Computed values

[MS2] O₈Sr₃Ta₂ (space group R3̄m): average volume per atom = 15.8 Å^3/atom
[r2SCAN] Co₂Ga₂Sr (space group I4/mmm): average volume per atom = 17.9 Å^3/atom